When the reaction O-H* + O-V(NMe2)3* → (O)2V(NMe2)2* + HNMe2 (later ligand exchange; following O-H* + V(NMe2)4 → O-V(NMe2)3* + HNMe2; the grafted V is bonded to one O of the surface) on amorphous SiO2 with 4.1 OH/nm² (A = 1.45 nm² per surface cell) is calculated with HSE06-D3(BJ)//r2SCAN+rVV10 (remark: not checked against measurements; one patch of a glass that a learned potential made), the reaction energy (to the separated products) is 0.75 eV, the reaction energy (to the separated products, at the best site found) is 0.48 eV, the reaction energy (to the adsorbed products, before desorption) is 0.15 eV and the desorption energy of the gaseous product is 0.60 eV. When C interstitial near the amorphous HfO2/amorphous InGaZn4O7 interface (1.7 Å from interface 2 on the a-InGaZn4O7 side, q = +4: 3 O neighbours, q = +2: 2 O + 1 Zn neighbours) is calculated with TASK (remark: one site in one model; one charge is only metastable; the glass itself may hold the carrier; not converged with the cell's size; the same calculation in HSE06 missed its lab check), the transition level above valence band of amorphous InGaZn4O7 (+4/+2) is 2.64 eV. When a Ga atom (bonded to 4 O; 2.45 Å from the defect) at interstitial H (charge -1; as a hydroxyl; nearest metals Ga at 2.3 Å, Ga at 2.5 Å, Ga at 2.5 Å, Ga at 2.6 Å and In at 3.0 Å) in a-In-Ga-O (cation ratio In:Ga = 1:2) is calculated with HSE06 on r2SCAN geometries (remark: such values missed their lab check; a learned potential made the glass; metals trap two of the electrons, and in HSE06 such forms are almost never as stable as charge +1; includes a lasting rearrangement of the glass; the sign means little, as η is near 1), the quadrupole coupling C_Q of ⁷¹Ga is 25.6 MHz. We ran r²SCAN on Cd on the C site (Cd_C) in Ta2C [P-3m1, #164] (chemical-potential range limited by precipitation of the pure elements or by vacancies forming spontaneously, without other compounds as competing phases) (remark: not checked against measurements) and found that its solution energy (Ta-rich, Cd from bulk Cd) is 7.64 eV and its solution energy (C-rich, Cd from bulk Cd) is 9.83 eV.